Calculated properties

r2SCAN run on YAu4Ag2 [I4/mmm, tetragonal] finished: lattice constant a = 7.114 Å, lattice constant c = 5.359 Å, density = 13.38 g/cm³, mean distance to the nearest neighbour = 2.807 Å, mean distance from Y to its 12 nearest neighbours = 3.238 Å
r2SCAN run on D019 Ni3In finished: lattice constant a = 5.290 Å, lattice constant c = 4.180 Å; vs experimental value: a = 5.32 Å (Ni3Sn type)
PBEsol run on Ni2SiO4 [Fd-3m], Li substituting for Si, 1 in 4 finished: lattice constant a = 8.038 Å, mean distance from the doped site to its 4 nearest neighbours = 1.970 Å, change in volume per atom = 0.700 %
HSE06 run on KC [I4_1/acd, tetragonal], substitutional P on the C site (PC), 1 out of 16 finished: lattice constant a = 7.696 Å, lattice constant c = 14.66 Å, mean distance from the doped site to its nearest neighbour = 1.642 Å, change in volume per atom = 2.554 %
r2SCAN run on LaZn3Ge [Fmm2, orthorhombic] finished: lattice constant a = 5.979 Å, lattice constant b = 5.988 Å, lattice constant c = 10.77 Å, density = 7.026 g/cm³, mean distance to the nearest neighbour = 2.645 Å, mean distance from Ge to its 5 nearest neighbours = 2.589 Å
r2SCAN run on La5Pd2Al [Fmmm, orthorhombic], substitutional Sn on the Al site (SnAl), 1 out of 4 finished: lattice constant a = 11.63 Å, lattice constant b = 11.63 Å, lattice constant c = 13.84 Å, mean distance from the doped site to its 10 nearest neighbours = 3.463 Å, change in volume per atom = 0.817 %
r2SCAN run on Cd5STe4 [I-4m2, tetragonal] finished: lattice constant a = 4.556 Å, lattice constant c = 31.85 Å
r2SCAN run on Y2CN2O2 [P63/mmc], Al substituting for C, 1 in 6 finished: lattice constant a = 3.709 Å, lattice constant c = 16.78 Å, mean distance from the doped site to its 2 nearest neighbours = 1.695 Å, change in volume per atom = 2.617 %
r2SCAN run on MgCd3Te4 [I-42m], In substituting for Cd (site 1 of 2), 1 in 12 finished: lattice constant a = 6.584 Å, lattice constant c = 13.04 Å, mean distance from the doped site to its 4 nearest neighbours = 2.964 Å, change in volume per atom = 1.168 %
r2SCAN run on Ti2NbRu6Al3 [P-3m1, trigonal], substitutional Ta on the Nb site (TaNb), 1 out of 4 finished: lattice constant a = 4.304 Å, lattice constant c = 10.54 Å, mean distance from the doped site to its 8 nearest neighbours = 2.640 Å, change in volume per atom = -0.009 %
r2SCAN run on Ag2GaAl6 [C2/m, monoclinic] finished: lattice constant a = 9.320 Å, lattice constant b = 8.622 Å, lattice constant c = 4.079 Å
r2SCAN run on Ti4AlN3 MAX phase, substitutional Ni on the Ti site (NiTi) (6-fold site), 4.17% Ni doping finished: lattice constant a = 2.988 Å, lattice constant c = 23.35 Å, change in volume per atom = 0.311 %